## hexagonal Laves phase MgIr₂ (112̄3)
r2SCAN results
specific surface energy: 2.09 J/m²

## WFeGe (331) (space group F4̄3m), nonmagnetic calculation
r2SCAN results
remark: may be polar
specific surface energy: 2.97 J/m²

## Li2HgAl2S5 (space group C2), (001) surface
r2SCAN results
specific surface energy: 0.52 J/m²

## RaTaO₃ (100) (space group Pm3̄m)
r2SCAN results
specific surface energy: 1.26 J/m²

## BeAl2SnN4 (space group Cm), (100) surface
r2SCAN results
remark: may be polar
specific surface energy: 2.69 J/m²

## HP-bismuth oxide (112̄1) (space group P31c)
r2SCAN results
specific surface energy: 0.47 J/m²

## LaPt₃Au₂ (101̄4) (space group R3m)
LDA results
specific surface energy: 1.68 J/m²

## Fe3Cd2B (space group P4132), (110) surface
r2SCAN results
specific surface energy: 1.00 J/m²

## Sc3Ti2Ge3 (space group P63/mcm), (10-12) surface
PBEsol results
specific surface energy: 1.78 J/m²

## SrLaRu2O6 (space group Pmn21), (011) surface
r2SCAN results
specific surface energy: 1.37 J/m²

## YCu4O8 (space group P-1), (001) surface
r2SCAN results
specific surface energy: 0.19 J/m²

## CePt12 (space group I4/mmm), (211) surface
PBEsol results
specific surface energy: 1.72 J/m²

## CaHgSn (0001) (space group P6₃mc)
r2SCAN results
specific surface energy: 0.72 J/m²

## PdGa5Al3O14 (space group Cm), (40-3) surface
r2SCAN results
remark: may be polar
specific surface energy: 1.40 J/m²

## half-Heusler TiFeSb (100)
r2SCAN results
specific surface energy: 1.60 J/m²

## CaSn₂Bi (151) (space group Cmcm)
r²SCAN+rVV10 results
specific surface energy: 0.65 J/m²